* clean strained Si(001)-(2×1), ε$_∥$ = −3.0%, reaction SiH4(g) → SiH3* + H* (dissociative adsorption) at the two atoms of one dimer (bare Si and bare Si), 2.22 nm² surface cell: HSE06-D3(BJ)//r2SCAN+rVV10 (remark: not checked against measurements) pre-reaction adsorption energy, negative when bound -0.53 eV, overall reaction energy, from the separated reactants to the product -2.29 eV
* HfN [Fm-3m], Pt migration by the vacancy mechanism, on N's site, paired with a vacancy of N, rich limits set by the pure elements or spontaneous vacancies, ignoring other compounds: PBEsol on r2SCAN geometries (remark: the same calculation in r2SCAN missed its lab check; diffusion in real samples may be far faster) activation energy for diffusion including vacancy formation in the hafnium-rich limit 3.42 eV, activation energy for diffusion including vacancy formation in the nitrogen-rich limit 5.31 eV
* α-quartz SiO2 [P3221], Nb on Si's site, net spin 1 μB at charge 0 and 2 μB at charge -1: DD-r2SCAN (remark: such values missed their lab check) emission linewidth at 0 K for electron capture by the 0 charge state 0.63 eV, PL FWHM (0 K, hole capture, initial charge -1) 0.65 eV
* O at an interstitial site in amorphous Ga-Zn oxide (Ga:Zn = 1:5 at. ratio), charge -1, with O bonded to Zn at 2.00 Å, Zn at 2.03 Å, Zn at 2.16 Å, Zn at 2.35 Å: r²SCAN (remark: a learned potential made the glass) Bader partial charge on that oxygen -1.03 e
* displacement of one H$_2$O from aqueous [Co(H$_2$O)$_6$]³⁺ by HPO$_4$²⁻ to form [Co(HPO$_4$)(H$_2$O)$_5$]⁺, ligand, in any protonation state: phosphate: ωB97M-V/SMD//B3LYP-D4 with 12 explicit outer waters plus a DLPNO-CCSD(T) correction found without them (remark: the same calculation in ωB97M-V/SMD missed its lab check; the method's mean absolute error on like measurements is 2.3 log units) common logarithm of the equilibrium binding constant at 25 °C 11.6
* bare Pt(111), one impact of a neutral 14.3 eV Xe atom, incident at 45° from the normal, on a line that passes 0.89 Å from Pt at the top and 1.11 Å from Pt at the top, slab at 0 K, depths below the host's highest atom, negative above it: r2SCAN molecular dynamics (remark: one trajectory, not a mean) substrate kinetic energy E$_k$ at 291.2 fs 2.47 eV
* a-InGaZnO$_4$ cooled at a rate of 270 × 10¹² K/s, Zn atom (bonded to 4 O at 1.96 to 2.07 Å), quenched sample no. 5, free of defects: r²SCAN (remark: such values missed their lab check; a learned potential made the glass; the sign means little, as η is near 1) zinc-67 quadrupolar coupling C_Q 14.5 MHz, electric-field-gradient (EFG) asymmetry η 0.90
* clean (110) facet of Mo, reaction Mo(NtBu)2(NMe2)2 → Mo(NtBu)(NMe2)2* + NtBu* (Mo(NtBu)2(NMe2)2 = bis(tert-butylimido)bis(dimethylamido)molybdenum) at a full inhibitor layer of ethanol (bound by EtOH → C2H5O* + ½ H2; 5.9 per nm²), A = 1.54 nm², P = 10 Pa: transition-state theory on optB88-vdW//r2SCAN+rVV10 (remark: not checked against measurements; a structure isn't fully relaxed; from a constrained structure, not a true saddle; the inhibitors move aside, over an unknown barrier; with estimated vibrations) log10 of the forward rate constant from the adsorbed state (s⁻¹) at 250 °C -36.7
* m-HfO$_2$, Ir at an interstitial site (Ir$_{\mathrm{i}}$), lowest-energy configuration for each charge state: HSE (remark: not checked against measurements) formation enthalpy change ΔH$_f$ of the defect (q = +1, E$_F$ = E$_{VBM}$) at -1.5% hydrostatic volumetric strain 220 meV, formation enthalpy change ΔH$_f$ of the defect (q = +1, E$_F$ = E$_{VBM}$) at +1.5% hydrostatic volumetric strain -222 meV, strain-induced shift in formation energy under -2% in-plane biaxial strain on (001), q = +1, E$_F$ = E$_{VBM}$ 532 meV, strain-induced shift in formation energy under +2% in-plane biaxial strain on (001), q = +1, E$_F$ = E$_{VBM}$ -487 meV, formation energy change ΔE$_{form}$ at the VBM for defect charge +1 (uniaxial stress ∥ [100], -1% strain) 158 meV, formation energy change ΔE$_{form}$ at the VBM for defect charge +1 (uniaxial stress ∥ [100], +1% strain) -157 meV
* 4H-SiC [P63mc], Nb on Si's site, 4H polytype, charge +1, on the Si site with 4 C at 1.88 to 1.89 Å, atom: Si with 4 C at 1.87 to 1.90 Å, 3.1 Å from the defect: PBEsol ΔSCF on r2SCAN geometries (remark: such values missed their lab check; the frozen core may make Si's shifts 10 to 20% too large) Si 2p BE shift referenced to the same crystallographic site in the pristine host 0.45 eV, Si 2p XPS chemical shift vs. the mean of all silicon sites in the defect-free crystal 0.47 eV
* HfZrO4 [P21], Au on Zr's site, an ordered alloy: DD-RSH-CAM zero-phonon energy for electron capture at a centre of charge -1 3.41 eV, relaxation energy for electron capture in charge state -1 1.51 eV, mean phonon energy ħω for electron capture at q = -1 75 meV, Huang–Rhys factor (lower bound) for electron capture in the -1 charge state 20.1, classical energy barrier to non-radiative electron capture by the defect in charge state -1 0.60 eV, photoluminescence peak energy for radiative recombination of a conduction-band electron with the defect in charge state -1 1.90 eV
* the aqueous conversion of [WO2(C2H4O2)(OH)2(H2O)] (distorted octahedral, singlet, ligand bound by 1 carboxyl O, protonated at carboxyl O) to [WO2(C2H3O2)(OH)(H2O)] (octahedral, singlet, ligand bound by 2 carboxyl O), balanced by liquid water; ligand, in any protonation state: acetate: PBE0-D3(BJ)/SMD//B3LYP-D4 with no outer waters (remark: not checked against measurements) standard Gibbs energy change (ΔG°, 25 °C) 3.1 kJ mol⁻¹
* Si$_{0.5}$Ge$_{0.5}$(100)-(2×1):H (one H per dimer atom), etch step (*GeH)(*Si)2SiH + HCl(g) → (*GeH)(*Si)SiHCl + *SiH (HCl breaking the Si-Si back bond), scission of the 2.36 Å bond at the Si center initially coordinated by one H (1.49 Å), two Si (2.35, 2.36 Å) and one Ge (2.46 Å), 1.22 nm² cell: transition-state theory on RPBE//r2SCAN+rVV10 (remark: r2SCAN+rVV10 missed its lab check on barriers; a lower path may exist; one random arrangement of the alloy) base-10 logarithm of the reaction rate in s⁻¹ per unoccupied site, starting from the gaseous reactant at 1 Torr and 25 °C -26.4, base-10 logarithm of the reaction rate in s⁻¹ per unoccupied site, starting from the gaseous reactant at 1 Torr and 250 °C -13.6, base-10 logarithm of the reaction rate in s⁻¹ per unoccupied site, starting from the gaseous reactant at 1 Torr and 600 °C -6.7
* cubic W [Im-3m], Al_W at a ⟨100⟩-type edge dislocation, dislocation with b = ⟨100⟩ lying along ⟨011⟩ in the (011) slip plane, defect–image distance 8.9 Å along the line: GGA-PBEsol (remark: the same calculation in r2SCAN missed its lab check) binding energy to the dislocation (positive = attractive) 1.25 eV
* CoSi$_2$(111) slab with one Cu atom substituted at the Co site 0.7 Å below its Si-terminated surface: rev-vdW-DF2 (remark: this method missed its lab check on pure metals; the thin clean slab is slightly more stable with its upper planes slid) Cu-on-Co substitutional formation energy E$_{form}$ with chemical potentials from the elemental solids (Co ferromagnetic) 0.90 eV, energy of the impurity at this site relative to the same kind of site 3.8 Å deep (negative means more stable here) -0.48 eV
* pre-reactive complex for gas-phase ligand exchange between RuF₅ and SiH₂Cl₂ to form RuHF₄ and SiHCl₂F, quartet electronic state: PBE0-D3(BJ)//ωB97X-D3(BJ) (remark: not checked against measurements) H$_{rel}$ (298 K, separated reactants as zero) -81.3 kJ mol⁻¹
* gas-phase reaction AsMe2(NHtBu) → AsMe2 + NHtBu: ωB97M-V//PBE0-D3(BJ) (remark: not checked against measurements) enthalpy of bond dissociation at 298 K 264.9 kJ mol⁻¹, ΔG$_r$ at 298 K and 1 bar 208 kJ mol⁻¹, ΔG$_r$ at 500 K and 1 bar 168 kJ mol⁻¹, ΔG$_r$ at 700 K and 1 bar 128 kJ mol⁻¹
* amorphous ZrO$_2$ film with TiN(001) top and bottom electrodes, model's 21 Zr atoms bonded to seven O in the amorphous ZrO2 in a stack: PBEsol on r2SCAN geometries (remark: atoms' shifts narrowly missed their lab check; one small model of the interface; the stack has a lower, rebuilt form; the shift's zero is unsure by a few tenths of an eV) average initial-state Zr 3d chemical shift referenced to the mean peak position in amorphous ZrO$_2$ between 3 and 5.5 Å from the metal 0.22 eV, lowest Zr 3d binding energy shift in the initial-state approximation, relative to the average binding energy in amorphous ZrO$_2$ at 3–5.5 Å from the metal -0.19 eV, highest Zr 3d binding energy shift without final-state screening, with zero at the mean line in amorphous ZrO$_2$ at a distance of 3 to 5.5 Å from the metal 0.91 eV
* perovskite SrTiO3 with 3 Ba for Sr in 4 formula units, lowest arrangement found, (001) film at +2% biaxial strain, space group Pmm2: GGA-PBEsol (remark: not checked against measurements; for one orientation of the dopants) lowest zone-center optical phonon frequency of the 20-atom cell without LO-TO splitting 76 1/cm, max. optical phonon freq. at Γ (20-atom cell, no NAC) 778 1/cm
* S-site Si in free-standing 1T-SnS$_2$ single layer: HSE (remark: the same atoms are lower as another defect; such sites, shapes and spins missed their lab check) total magnetic moment (spin only) in charge state -2 0.0 Bohr magnetons, distance from Si to the nearest Sn atom, charge state q = -2 2.64 angstrom, Si Bader charge, charge state -2 0.06 e
* single oxygen vacancy co-decorated with H and F near the amorphous HfO$_2$/amorphous InGa$_3$Zn$_2$O$_8$ heterointerface, distance from interface 1 into the amorphous InGa$_3$Zn$_2$O$_8$: 0.7 Å: r²SCAN (remark: one site in one model; a nearby site is lower; a lower state of another sort isn't counted; a lower structure may be missing; not checked against measurements) ΔE$_{pass}$ vs. gas-phase H$_2$ and F$_2$ molecules, negative if exothermic, E$_F$ at the mid-gap of a-InGa$_3$Zn$_2$O$_8$ -4.19 eV, passivation reaction energy (negative if exothermic) from HF (Fermi level at mid-gap of amorphous InGa3Zn2O8) -1.37 eV
* gas-phase protolysis Cu(Me-amd) + N2H4 → Cu(NH2NH) + HMe-amd, HMe-amd: N,N'-dimethylacetamidine, Me-amd: N,N'-dimethylacetamidinate: ωB97X-D3(BJ) R_Cu–N (reacting bond in reactant 1) 2.03 angstrom, first-reactant Mayer bond order for the Cu–N bond that undergoes reaction 0.94, Hirshfeld atomic charge on copper in reactant 1 0.38 e, reacting H-N bond distance in reactant 2 1.02 angstrom, Mayer bond order of the reacting H-N bond in the second reactant 0.99
* GaN, Ti at an interstitial site (Ti$_{\mathrm{i}}$), lowest-energy configuration for each charge state: HSE (remark: not checked against measurements) formation enthalpy change ΔH$_f$ of the defect (q = +2, E$_F$ = E$_{VBM}$) at -1.5% hydrostatic volumetric strain 267 meV, formation enthalpy change ΔH$_f$ of the defect (q = +2, E$_F$ = E$_{VBM}$) at +1.5% hydrostatic volumetric strain -258 meV, strain-induced shift in formation energy under -2% in-plane biaxial strain on (001), q = +2, E$_F$ = E$_{VBM}$ 810 meV, strain-induced shift in formation energy under +2% in-plane biaxial strain on (001), q = +2, E$_F$ = E$_{VBM}$ -485 meV, strain-induced shift in formation energy for the lowest-energy defect orientation, uniaxial stress along [100], -1% strain, q = +2, E$_F$ = E$_{VBM}$ 207 meV, strain-induced shift in formation energy for the lowest-energy defect orientation, uniaxial stress along [100], +1% strain, q = +2, E$_F$ = E$_{VBM}$ -61 meV
* homogeneous gas-phase reaction of the Nb(N(CH$_3$)$_2$)5 precursor with SiH$_4$ (silylated product Nb(N(CH$_3$)$_2$)4(SiH$_3$), byproduct HN(CH$_3$)$_2$): transition-state theory with Eckart tunneling on PBE0-D3(BJ)//ωB97X-D3(BJ) (remark: not checked against measurements) log₁₀ of the second-order rate constant (cm³ molecule⁻¹ s⁻¹) in the infinite-pressure limit at 100 °C -28.9, log₁₀ of the second-order rate constant (cm³ molecule⁻¹ s⁻¹) in the infinite-pressure limit at 200 °C -25.8, log₁₀ of the second-order rate constant (cm³ molecule⁻¹ s⁻¹) in the infinite-pressure limit at 300 °C -23.6, log₁₀ of the second-order rate constant (cm³ molecule⁻¹ s⁻¹) in the infinite-pressure limit at 400 °C -22.1